Relaxed structures from a DFT study of interstitial O near the interface of Al2O3 on Al0.25Ga0.75N(0001)

They can include metastable forms and reference structures, such as a clean host or a free molecule. Learned potentials proposed many of the starting structures, and made any amorphous part.

A periodic cell (Al71Ga56H4N75O80), relaxed in r2SCAN:
286
Lattice="11.4785 0 0 -0.4415 11.47 0 -0.3357 -0.4538 23.5157" pbc="T T T"
N 3.495 0.885 0.014
N 5.582 3.176 0.034
N 8.727 2.397 0.148
N 2.532 3.996 0.118
N 10.951 4.794 0.107
N 7.848 5.493 0.063
N 0.802 10.093 0.058
N 0.36 1.681 0.194
N 4.715 6.289 0.199
N 6.924 8.593 0.181
N 6.54 0.163 0.312
N 1.739 7.08 0.272
N 10.044 7.843 0.321
N 3.95 9.33 0.253
N 9.116 10.92 0.326
Al 5.178 1.456 0.724
Ga 2.185 2.176 0.722
Ga 10.479 3.005 0.744
Ga 7.354 3.718 0.684
Ga 4.325 4.461 0.759
Ga 1.222 5.251 0.795
Ga 9.576 5.999 0.805
Ga 6.545 6.762 0.772
Al 3.491 7.572 0.84
Ga 0.358 8.353 0.843
Ga 2.567 10.623 0.758
Ga 10.958 11.339 0.804
Al 8.288 0.719 0.877
Ga 8.671 9.091 0.896
Al 5.669 9.836 0.856
N 5.175 1.387 2.667
N 2.159 2.161 2.698
N 10.521 2.964 2.698
N 7.403 3.721 2.683
N 4.321 4.479 2.717
N 1.244 5.296 2.747
N 6.533 6.793 2.724
N 3.404 7.553 2.728
N 5.668 9.889 2.743
N 2.558 10.664 2.72
N 10.956 11.367 2.747
N 8.247 0.679 2.755
N 9.619 6.01 2.758
N 0.399 8.306 2.783
N 8.734 9.088 2.811
Al 6.51 0.182 3.333
Al 3.45 0.926 3.338
Ga 8.742 2.471 3.349
Ga 5.644 3.184 3.316
Ga 2.553 3.969 3.335
Ga 4.764 6.271 3.332
Ga 3.876 9.36 3.342
Ga 0.372 1.694 3.351
Ga 10.955 4.741 3.372
Ga 7.839 5.496 3.351
Al 1.683 7.038 3.357
Ga 10.078 7.803 3.375
Ga 6.962 8.572 3.394
Ga 0.816 10.111 3.395
Ga 9.171 10.889 3.389
N 6.536 0.179 5.231
N 1.662 7.023 5.248
N 3.416 0.884 5.259
N 0.325 1.715 5.31
N 8.796 2.47 5.308
N 5.657 3.196 5.276
N 2.553 3.967 5.289
N 10.936 4.697 5.332
N 7.825 5.535 5.305
N 4.819 6.291 5.284
N 10.052 7.832 5.327
N 7.011 8.55 5.342
N 3.857 9.374 5.298
N 0.843 10.121 5.344
N 9.187 10.834 5.343
Ga 8.299 0.675 5.922
Ga 5.186 1.414 5.911
Ga 2.11 2.183 5.947
Al 10.516 2.951 5.941
Ga 7.426 3.725 5.91
Ga 4.333 4.489 5.878
Ga 1.23 5.246 5.936
Ga 9.619 6.02 5.913
Al 6.545 6.797 5.898
Ga 3.438 7.543 5.858
Ga 0.363 8.321 5.932
Al 8.754 9.079 5.923
Ga 5.666 9.865 5.888
Al 2.569 10.62 5.933
Ga -0.073 -0.087 5.961
N 4.287 4.466 7.818
N 6.552 6.802 7.787
N 3.442 7.55 7.785
N 8.788 9.093 7.817
N 5.641 9.875 7.827
N 2.612 10.572 7.85
N -0.028 -0.055 7.924
N 8.307 0.702 7.882
N 5.171 1.421 7.869
N 2.073 2.219 7.925
N 10.512 2.901 7.852
N 7.451 3.692 7.864
N 1.258 5.218 7.912
N 9.634 6.012 7.857
N 0.374 8.317 7.887
Al 3.927 9.283 8.347
Ga 5.644 3.214 8.438
Ga 4.779 6.269 8.391
Ga 7 8.611 8.439
Ga 6.527 0.183 8.515
Ga 3.405 0.909 8.548
Al 0.345 1.691 8.543
Al 8.764 2.446 8.457
Al 2.583 3.97 8.468
Ga 10.918 4.715 8.494
Ga 7.857 5.517 8.46
Ga 1.701 7.043 8.485
Ga 10.086 7.789 8.505
Ga 0.842 10.092 8.546
Ga 9.218 10.88 8.491
N 4.203 8.895 10.156
N 8.79 2.479 10.338
N 4.822 6.199 10.307
N 5.627 3.238 10.376
N 2.65 4.047 10.38
N 7.836 5.53 10.41
N 7.036 8.685 10.373
N 9.232 10.889 10.438
N 6.523 0.21 10.489
N 3.308 1.058 10.526
N 0.296 1.708 10.5
N 10.877 4.701 10.47
N 1.685 7.033 10.468
N 10.11 7.759 10.457
N 0.849 10.078 10.527
O 3.824 10.281 10.53
Ga 7.418 3.715 10.912
Ga 1.212 5.226 10.887
Ga 6.528 6.866 10.937
Al 10.454 2.948 11.046
Al 4.412 4.522 10.974
Ga 3.492 7.385 11.023
Ga 8.803 9.104 10.997
Al 5.658 9.878 10.971
Ga 8.315 0.701 11.062
Ga 5.132 1.5 11.053
Ga 2.042 2.355 11.086
Ga -0.091 -0.149 11.199
Ga 9.553 6.015 11.169
Ga 0.368 8.275 11.162
Al 2.359 10.878 11.257
H 8.433 0.732 12.595
O 4.768 4.747 12.725
O 1.156 5.035 12.722
O 6.6 7.305 12.717
O 5.324 9.806 12.706
O 7.347 3.354 12.752
O 3.835 7.366 12.82
O 9.082 8.964 12.829
O 4.72 2.047 12.887
O 10.405 3.001 12.873
O 1.851 2.495 13.007
O 9.018 6.111 13.005
O -0.233 10.758 13
O 2.568 10.871 13.02
O 0.254 7.911 13.07
Al 8.157 7.645 13.548
Al 5.705 3.403 13.611
Al 8.771 2.84 13.74
Al 0.489 3.62 13.695
Al 5.301 8.197 13.69
Al 0.835 6.4 13.805
Al 4.208 10.662 13.807
Al 3.968 5.911 13.87
Al 3.293 2.243 14.017
Al 10.576 9.218 13.956
Al 1.562 -0.242 14.256
O 8.646 1.287 14.642
O -0.367 5.352 14.604
O 2.377 6.156 14.704
O 6.956 8.533 14.75
O 5.492 0.373 14.81
O 4.096 3.682 14.838
Al 9.324 5.699 14.799
O 5.102 6.717 14.931
O 4.233 9.251 14.855
O 9.604 7.599 14.994
O 0.373 0.846 15.059
O 3.011 0.834 15.09
O 6.627 2.919 15.101
O 9.011 3.941 15.052
O 9.456 10.197 15.122
O 0.743 9.706 15.156
Al 10.117 0.453 15.289
Al 6.994 1.082 15.432
O 0.851 3.376 15.423
O 7.524 5.842 15.517
Al 7.983 9.531 15.842
Al 6.504 7.215 16.016
Al 7.483 4.136 16.183
Al 4.454 0.775 16.356
Al -0.129 4.746 16.35
O 7.24 11.001 16.402
Al 2.32 6.366 16.464
Al 0.532 1.941 16.562
Al 4.34 3.916 16.598
Al 4.015 9.026 16.554
O 2.489 8.116 16.748
O 10.284 1.275 16.812
O 9.731 5.688 16.82
Al 0.979 9.147 16.797
O 0.705 6.152 16.922
Al 9.647 7.475 16.91
O 6.115 1.327 17.031
O 7.977 8.159 16.983
O 3.82 2.32 17.145
O 5.925 4.456 17.242
O 5.297 7.942 17.218
O 3.255 5.149 17.326
O 10.797 8.791 17.307
O 3.921 10.663 17.281
O -0.23 3.41 17.561
O 8.467 3.706 17.672
Al 7.139 0.288 17.927
O 1.491 1.333 17.995
Al 9.582 2.389 17.969
O 1.564 9.826 18.383
Al 9.07 5.252 18.561
O 8.454 1.109 18.661
Al 3.282 2.258 18.827
O 9.72 7.12 18.865
Al 5.06 7.585 18.944
Al 10.264 9.211 18.984
Al 1.506 -0.065 19.111
Al 5.889 4.557 19.068
O 5.879 10.701 19.079
O 2.099 3.598 19.221
O 8.665 10.024 19.2
Al 4.062 10.574 19.205
O -0.645 10.926 19.195
Al 0.268 3.356 19.339
Al 2.917 5.231 19.26
O 4.645 5.926 19.33
O 3.734 8.733 19.259
O 1.684 6.57 19.371
O 3.394 0.541 19.463
O 10.532 2.065 19.493
O 4.793 3.198 19.541
O 10.635 4.843 19.502
Al 1.938 8.374 19.531
Al 9.826 0.39 19.561
O 7.527 5.131 19.582
Al -0.184 6.575 19.688
Al 7.092 9.609 19.719
O 6.491 8.011 19.802
O 0.113 8.432 19.953
O 1.576 -0.332 21.024
O 6.708 1.986 21.22
O 0.537 3.516 21.22
O 3.032 5.042 21.182
O 3.974 10.534 21.185
O 9.282 0.522 21.29
O 2.042 8.596 21.349
O 3.401 2.205 21.427
Al 5.225 2.85 21.425
O 5.791 4.677 21.424
O 8.926 3.764 21.47
Al 7.588 5.047 21.517
O 10.817 6.289 21.456
O 7.221 9.68 21.491
Al 3.179 0.38 21.551
O 8.014 6.845 21.603
O 4.817 7.563 21.597
O 10.01 9.197 21.613
Al 0.466 9.525 21.626
Al 10.585 4.464 21.705
Al 8.328 2.035 21.766
Al 2.231 3.552 21.752
Al 4.465 5.814 21.844
Al 6.619 7.993 21.751
Al 3.666 8.927 21.903
Al 9.626 7.458 22.011
Al 8.736 10.393 22.025
H 0.021 1.204 22.688
H 6.234 -0.307 22.802
H 1.369 6.648 22.766

A periodic cell (Al71Ga56H4N75O80), relaxed in r2SCAN:
286
Lattice="11.4785 0 0 -0.4415 11.47 0 -0.3357 -0.4538 23.5157" pbc="T T T"
N 3.49 0.885 0.015
N 5.574 3.176 0.039
N 2.527 3.998 0.12
N 10.947 4.796 0.107
N 7.841 5.495 0.065
N 0.799 10.09 0.055
N 0.354 1.683 0.188
N 8.719 2.397 0.152
N 4.71 6.289 0.2
N 6.917 8.595 0.187
N 6.534 0.164 0.319
N 1.735 7.08 0.272
N 10.039 7.843 0.322
N 3.949 9.329 0.254
N 9.111 10.921 0.33
Al 5.172 1.456 0.731
Ga 2.178 2.179 0.721
Ga 10.474 3.007 0.742
Ga 7.346 3.72 0.688
Ga 4.319 4.464 0.766
Ga 1.217 5.253 0.801
Ga 9.569 5.999 0.807
Ga 6.537 6.763 0.78
Al 3.486 7.571 0.842
Ga 0.353 8.35 0.845
Ga 2.563 10.622 0.755
Ga 10.956 11.34 0.799
Al 8.28 0.719 0.885
Ga 8.665 9.089 0.898
Al 5.664 9.839 0.865
N 5.168 1.389 2.679
N 2.148 2.168 2.695
N 10.513 2.97 2.692
N 7.391 3.727 2.684
N 4.312 4.488 2.724
N 6.519 6.799 2.735
N 3.395 7.555 2.729
N 2.55 10.664 2.713
N 10.953 11.37 2.739
N 8.237 0.68 2.766
N 1.236 5.301 2.752
N 9.608 6.01 2.759
N 0.391 8.302 2.784
N 8.722 9.085 2.812
N 5.659 9.896 2.755
Al 3.433 0.928 3.33
Ga 0.358 1.7 3.348
Ga 8.734 2.481 3.346
Ga 5.634 3.193 3.321
Ga 2.545 3.975 3.341
Ga 3.864 9.36 3.342
Al 6.502 0.185 3.356
Ga 10.947 4.744 3.377
Ga 7.829 5.502 3.358
Ga 4.75 6.28 3.353
Al 1.679 7.041 3.369
Ga 10.068 7.801 3.377
Ga 6.95 8.578 3.405
Ga 0.809 10.108 3.387
Ga 9.172 10.885 3.381
N 3.384 0.888 5.243
N 6.523 0.182 5.278
N 0.302 1.726 5.305
N 8.784 2.484 5.295
N 5.64 3.208 5.28
N 2.545 3.976 5.294
N 10.928 4.706 5.333
N 7.809 5.545 5.311
N 4.798 6.309 5.311
N 1.663 7.029 5.265
N 10.037 7.829 5.327
N 3.837 9.378 5.292
N 0.836 10.111 5.329
N 9.2 10.824 5.325
N 6.989 8.563 5.359
Ga -0.061 -0.085 5.945
Ga 8.321 0.675 5.899
Ga 5.143 1.433 5.895
Ga 2.083 2.197 5.939
Ga 7.416 3.73 5.914
Ga 4.32 4.501 5.899
Ga 1.22 5.251 5.948
Ga 9.607 6.019 5.922
Al 6.532 6.806 5.915
Ga 3.425 7.568 5.907
Ga 0.347 8.318 5.933
Al 8.742 9.079 5.921
Ga 5.624 9.855 5.91
Al 2.553 10.621 5.922
Al 10.497 2.965 5.961
N 8.731 0.709 7.787
N 4.997 1.47 7.836
N 4.282 4.484 7.843
N 6.537 6.82 7.804
N 8.768 9.065 7.819
N 2.589 10.586 7.828
N 0.072 -0.06 7.898
N 2.01 2.26 7.913
N 10.511 2.96 7.867
N 7.432 3.708 7.861
N 1.262 5.23 7.922
N 9.62 6.004 7.866
N 3.418 7.583 7.858
N 0.348 8.302 7.886
N 5.527 9.809 7.86
Ga 5.643 3.198 8.444
Ga 4.765 6.286 8.412
Ga 3.271 0.932 8.514
Al 0.3 1.711 8.537
Al 8.751 2.483 8.513
Al 2.575 3.976 8.479
Ga 10.925 4.731 8.518
Ga 7.839 5.523 8.466
Ga 1.672 7.035 8.506
Ga 10.062 7.767 8.514
Ga 6.971 8.634 8.45
Al 3.813 9.308 8.482
Ga 0.851 10.065 8.543
Ga 9.383 10.787 8.469
Ga 6.097 0.101 8.557
N 7.702 0.865 8.864
N 4.775 6.273 10.334
N 8.882 2.629 10.411
N 5.613 3.234 10.393
N 2.662 3.986 10.397
N 7.806 5.555 10.418
N 6.923 8.747 10.386
N 3.797 9.341 10.381
N 9.322 10.857 10.41
O 5.903 0.063 10.508
N 3.253 0.898 10.491
N 0.282 1.703 10.5
N 10.917 4.75 10.496
N 1.682 7.029 10.482
N 10.048 7.766 10.462
N 0.861 10.026 10.51
Ga 8.374 0.739 10.71
Ga 7.419 3.729 10.942
Ga 1.258 5.218 10.909
Al 4.396 4.561 10.984
Ga 6.505 6.878 10.955
Ga 3.47 7.549 10.998
Ga 8.749 9.136 11.01
Al 5.5 9.831 11.03
Ga 4.946 1.573 11.083
Ga 2.031 2.259 11.083
Al 10.517 3.004 11.09
Ga 0.33 8.252 11.148
Al 2.541 10.583 11.128
Ga -0.016 -0.175 11.188
Ga 9.541 6.016 11.178
H 7.803 0.551 12.137
O 4.746 4.757 12.745
O 1.201 5.016 12.744
O 6.601 7.33 12.726
O 7.332 3.394 12.775
O 3.86 7.434 12.8
O 9.068 8.96 12.83
O 5.326 9.851 12.76
O 4.703 2.043 12.894
O 10.438 3.014 12.909
O 2.603 10.784 12.927
O 1.859 2.453 13.007
O 9.01 6.098 13.02
O -0.231 10.733 12.995
O 0.235 7.884 13.059
Al 5.693 3.405 13.639
Al 8.161 7.637 13.557
Al 8.773 2.875 13.736
Al 0.525 3.605 13.704
Al 5.314 8.242 13.719
Al 3.975 5.988 13.833
Al 0.843 6.391 13.805
Al 4.17 10.691 13.846
Al 10.581 9.197 13.948
Al 3.288 2.206 14.029
Al 1.144 11.171 14.202
O 8.664 1.241 14.475
O -0.354 5.345 14.609
O 2.399 6.177 14.694
O 5.527 0.382 14.809
Al 9.335 5.694 14.813
O 6.966 8.54 14.762
O 4.13 3.598 14.856
O 5.11 6.739 14.928
O 4.235 9.27 14.888
O 3.072 0.726 15.026
O 0.424 0.815 15.046
O 9.604 7.595 14.995
O 6.675 2.904 15.099
O 9.029 3.935 15.075
O 0.761 9.664 15.134
O 9.483 10.194 15.112
Al 10.146 0.458 15.202
Al 7.04 1.072 15.396
O 0.892 3.366 15.428
O 7.528 5.838 15.536
Al 8.012 9.536 15.836
Al 6.514 7.221 16.024
Al 7.492 4.128 16.197
Al 4.504 0.759 16.356
Al -0.112 4.741 16.351
O 7.281 11.02 16.379
Al 0.535 1.927 16.544
Al 2.343 6.357 16.458
Al 4.347 3.883 16.605
Al 4.024 9.023 16.581
O 10.255 1.323 16.714
O 9.746 5.689 16.823
O 2.504 8.104 16.763
Al 0.989 9.132 16.786
O 0.727 6.144 16.915
Al 9.652 7.473 16.915
O 6.15 1.329 17.018
O 7.99 8.171 16.987
O 3.821 2.281 17.138
O 5.929 4.431 17.245
O 5.309 7.935 17.231
O 3.265 5.126 17.318
O 10.806 8.784 17.304
O 3.945 10.664 17.298
O -0.22 3.404 17.554
O 8.477 3.705 17.683
Al 7.163 0.284 17.912
Al 9.598 2.384 17.947
O 1.488 1.316 17.977
O 1.568 9.818 18.374
O 8.482 1.098 18.642
Al 9.075 5.248 18.565
Al 3.28 2.245 18.822
O 9.725 7.119 18.867
Al 5.066 7.58 18.955
Al 10.269 9.206 18.981
Al 1.511 -0.074 19.101
Al 5.89 4.55 19.07
O 5.897 10.706 19.075
O 2.101 3.587 19.213
O 8.672 10.019 19.208
Al 4.079 10.577 19.214
O -0.642 10.922 19.182
Al 0.272 3.354 19.335
Al 2.92 5.22 19.258
O 4.646 5.92 19.326
O 3.743 8.735 19.26
O 1.689 6.565 19.371
O 3.391 0.535 19.466
O 10.548 2.054 19.473
O 4.788 3.191 19.535
O 10.642 4.84 19.5
Al 1.945 8.371 19.527
Al 9.835 0.387 19.566
O 7.527 5.132 19.583
Al -0.179 6.574 19.692
Al 7.098 9.607 19.724
O 6.496 8.011 19.809
O 0.118 8.431 19.954
O 1.574 -0.338 21.019
O 6.704 1.985 21.219
O 0.537 3.514 21.218
O 3.033 5.034 21.18
O 3.98 10.535 21.187
O 9.283 0.525 21.291
O 2.047 8.595 21.345
O 3.398 2.203 21.429
Al 5.22 2.846 21.428
O 5.788 4.672 21.421
O 8.925 3.762 21.47
Al 7.585 5.047 21.519
O 10.815 6.288 21.456
O 7.22 9.681 21.496
Al 3.175 0.378 21.552
O 8.012 6.844 21.607
O 4.816 7.559 21.595
O 10.009 9.197 21.614
Al 0.468 9.52 21.624
Al 10.585 4.462 21.706
Al 8.323 2.034 21.771
Al 2.228 3.55 21.756
Al 4.462 5.811 21.847
Al 6.618 7.993 21.757
Al 3.668 8.925 21.906
Al 9.624 7.458 22.012
Al 8.735 10.394 22.028
H 0.016 1.207 22.681
H 6.227 -0.307 22.809
H 1.365 6.647 22.766

A periodic cell (Al71Ga56H4N75O80, charge +1, net moment 1 μB), relaxed in r2SCAN:
286
Lattice="11.4785 0 0 -0.4415 11.47 0 -0.3357 -0.4538 23.5157" pbc="T T T"
N 3.492 0.889 0.017
N 5.576 3.178 0.047
N 2.529 4.002 0.12
N 10.946 4.799 0.109
N 7.84 5.497 0.07
N 0.799 10.094 0.059
N 0.354 1.686 0.193
N 8.719 2.4 0.158
N 4.711 6.292 0.203
N 6.917 8.597 0.192
N 6.535 0.167 0.326
N 1.734 7.085 0.272
N 10.037 7.847 0.328
N 3.948 9.332 0.257
N 9.11 10.925 0.337
Al 5.173 1.459 0.73
Ga 2.18 2.182 0.714
Ga 10.474 3.011 0.739
Ga 7.346 3.723 0.686
Ga 4.321 4.467 0.763
Ga 1.218 5.257 0.793
Ga 9.568 6.003 0.804
Ga 6.537 6.766 0.779
Al 3.485 7.574 0.838
Ga 0.352 8.354 0.842
Ga 2.562 10.625 0.751
Ga 10.956 11.342 0.798
Al 8.28 0.723 0.888
Ga 8.664 9.094 0.899
Al 5.663 9.841 0.864
N 5.17 1.392 2.685
N 2.152 2.173 2.693
N 10.515 2.976 2.698
N 7.394 3.73 2.693
N 4.316 4.492 2.727
N 1.239 5.306 2.748
N 6.52 6.802 2.74
N 3.396 7.558 2.728
N 2.549 10.669 2.714
N 10.951 11.374 2.745
N 8.237 0.686 2.776
N 9.607 6.018 2.761
N 0.39 8.307 2.786
N 8.722 9.094 2.82
N 5.658 9.898 2.759
Al 3.434 0.931 3.324
Ga 0.365 1.704 3.335
Ga 8.738 2.487 3.342
Ga 5.635 3.197 3.315
Ga 2.547 3.981 3.331
Ga 4.751 6.285 3.346
Ga 3.861 9.362 3.333
Al 6.5 0.187 3.351
Ga 10.951 4.755 3.362
Ga 7.829 5.507 3.354
Al 1.679 7.046 3.361
Ga 10.068 7.808 3.373
Ga 6.95 8.58 3.401
Ga 0.809 10.112 3.381
Ga 9.171 10.892 3.379
N 3.391 0.892 5.245
N 6.523 0.18 5.286
N 0.315 1.73 5.298
N 8.795 2.487 5.314
N 5.645 3.212 5.285
N 2.549 3.983 5.29
N 10.933 4.722 5.324
N 7.81 5.546 5.316
N 4.799 6.315 5.311
N 1.66 7.038 5.261
N 10.033 7.842 5.331
N 3.831 9.379 5.287
N 0.833 10.119 5.331
N 9.19 10.842 5.345
N 6.991 8.567 5.363
Ga -0.058 -0.075 5.931
Ga 8.309 0.689 5.875
Ga 5.146 1.438 5.884
Ga 2.094 2.204 5.926
Al 10.525 2.981 5.924
Ga 7.416 3.736 5.907
Ga 4.322 4.51 5.888
Ga 1.227 5.261 5.935
Ga 9.608 6.029 5.91
Al 6.532 6.809 5.91
Ga 3.422 7.57 5.898
Ga 0.346 8.325 5.926
Al 8.739 9.09 5.919
Ga 5.615 9.845 5.897
Al 2.552 10.625 5.914
N 5.024 1.477 7.84
N 10.565 2.978 7.834
N 4.287 4.489 7.836
N 6.539 6.822 7.804
N 8.76 9.112 7.825
N 5.498 9.775 7.849
N 2.588 10.594 7.827
N 0.065 -0.04 7.894
N 8.655 0.787 7.856
N 2.03 2.265 7.906
N 7.444 3.691 7.871
N 1.268 5.236 7.914
N 9.616 6.014 7.86
N 3.406 7.574 7.852
N 0.343 8.312 7.884
Ga 5.631 3.221 8.445
Ga 4.762 6.293 8.411
Ga 3.274 0.938 8.517
Al 0.334 1.72 8.538
Al 8.865 2.609 8.474
Al 2.58 3.984 8.477
Ga 10.946 4.766 8.508
Ga 7.837 5.536 8.469
Ga 1.666 7.04 8.507
Ga 10.058 7.78 8.512
Ga 6.964 8.636 8.455
Al 3.79 9.288 8.48
Ga 0.854 10.068 8.544
Ga 9.429 10.786 8.512
Ga 6.009 0.052 8.55
N 7.75 0.535 8.85
N 8.842 2.57 10.345
N 4.773 6.27 10.332
N 5.605 3.228 10.387
N 2.658 3.984 10.393
N 7.803 5.543 10.419
N 6.923 8.748 10.387
N 3.794 9.339 10.378
N 9.335 10.853 10.437
O 5.925 0.063 10.494
N 3.253 0.893 10.489
N 0.279 1.701 10.492
N 10.895 4.73 10.482
N 1.674 7.021 10.479
N 10.044 7.761 10.458
N 0.858 10.023 10.507
Ga 8.385 0.706 10.761
Ga 7.404 3.722 10.936
Ga 1.245 5.208 10.908
Al 4.39 4.56 10.989
Ga 6.5 6.873 10.964
Ga 3.464 7.544 11.001
Ga 8.748 9.12 11.026
Al 5.494 9.822 11.037
Ga 4.94 1.569 11.088
Ga 2.03 2.26 11.091
Al 10.492 2.983 11.075
Al 2.537 10.576 11.132
Ga 0.001 -0.178 11.212
Ga 9.536 6.014 11.187
Ga 0.327 8.247 11.156
H 7.794 0.542 12.172
O 4.752 4.754 12.744
O 1.184 5.007 12.734
O 6.602 7.338 12.726
O 7.331 3.366 12.754
O 3.867 7.437 12.797
O 9.069 8.954 12.836
O 5.32 9.863 12.762
O 4.693 2.038 12.888
O 10.406 3.001 12.886
O 2.597 10.776 12.923
O 1.847 2.449 13.004
O 9.005 6.092 13.018
O -0.229 10.725 13.002
O 0.234 7.873 13.056
Al 5.689 3.393 13.643
Al 8.161 7.634 13.571
Al 0.499 3.604 13.703
Al 5.316 8.252 13.728
Al 8.753 2.865 13.754
Al 3.984 5.993 13.831
Al 0.844 6.381 13.806
Al 4.159 10.7 13.858
Al 3.277 2.2 14.034
Al 10.582 9.182 13.969
Al 1.142 11.159 14.212
O 8.666 1.226 14.476
O -0.356 5.324 14.596
O 2.405 6.166 14.682
O 5.531 0.388 14.81
Al 9.337 5.689 14.818
O 6.967 8.543 14.765
O 4.139 3.582 14.854
O 5.113 6.744 14.927
O 4.236 9.275 14.891
O 3.078 0.707 15.017
O 9.614 7.59 14.991
O 0.426 0.803 15.056
O 6.697 2.9 15.083
O 9.033 3.931 15.077
O 0.753 9.646 15.131
O 9.48 10.187 15.118
Al 10.147 0.45 15.213
Al 7.046 1.064 15.404
O 0.887 3.355 15.42
O 7.529 5.837 15.525
Al 8.009 9.535 15.848
Al 6.517 7.219 16.03
Al 7.494 4.129 16.199
Al -0.11 4.739 16.35
Al 4.511 0.759 16.363
Al 2.349 6.359 16.449
O 7.28 11.02 16.389
Al 0.534 1.925 16.55
Al 4.344 3.88 16.606
Al 4.028 9.025 16.587
O 10.253 1.328 16.716
O 9.748 5.684 16.816
O 2.51 8.104 16.757
Al 0.988 9.121 16.788
O 0.725 6.158 16.879
Al 9.658 7.468 16.921
O 6.155 1.337 17.018
O 7.993 8.161 16.985
O 3.817 2.277 17.135
O 5.929 4.43 17.236
O 5.313 7.935 17.232
O 3.26 5.123 17.312
O 10.804 8.785 17.306
O 3.95 10.667 17.302
O -0.213 3.408 17.557
O 8.478 3.708 17.684
Al 7.162 0.291 17.922
O 1.491 1.317 17.979
Al 9.598 2.386 17.953
O 1.567 9.815 18.372
O 8.483 1.103 18.649
Al 9.076 5.249 18.569
Al 3.277 2.243 18.821
O 9.725 7.11 18.863
Al 5.067 7.581 18.958
Al 10.271 9.214 18.981
Al 1.513 -0.076 19.101
Al 5.89 4.55 19.064
O 5.897 10.711 19.082
O 2.103 3.587 19.217
O 8.673 10.02 19.211
Al 4.08 10.578 19.22
O -0.641 10.927 19.182
Al 0.274 3.355 19.339
Al 2.919 5.223 19.257
O 4.645 5.919 19.321
O 3.742 8.735 19.261
O 1.682 6.565 19.361
O 3.391 0.534 19.469
O 10.55 2.056 19.476
O 4.79 3.19 19.53
O 10.641 4.839 19.506
Al 1.943 8.37 19.528
Al 9.836 0.39 19.571
O 7.524 5.133 19.582
Al -0.183 6.575 19.698
Al 7.099 9.612 19.73
O 6.496 8.015 19.812
O 0.114 8.432 19.956
O 1.575 -0.338 21.021
O 6.703 1.982 21.225
O 0.537 3.515 21.222
O 3.032 5.041 21.179
O 3.98 10.535 21.191
O 9.285 0.528 21.297
O 2.045 8.592 21.347
O 3.402 2.205 21.431
Al 5.22 2.847 21.421
O 5.786 4.672 21.424
Al 3.176 0.38 21.549
O 8.922 3.764 21.474
Al 7.582 5.048 21.516
O 10.812 6.29 21.461
O 7.22 9.683 21.503
O 8.011 6.844 21.611
O 4.816 7.56 21.598
O 10.01 9.2 21.622
Al 0.466 9.521 21.624
Al 10.583 4.464 21.703
Al 8.322 2.035 21.773
Al 2.23 3.553 21.752
Al 4.462 5.812 21.847
Al 6.618 7.995 21.758
Al 3.667 8.925 21.905
Al 9.622 7.461 22.015
Al 8.736 10.396 22.032
H 0.014 1.21 22.687
H 6.23 -0.304 22.816
H 1.364 6.654 22.766
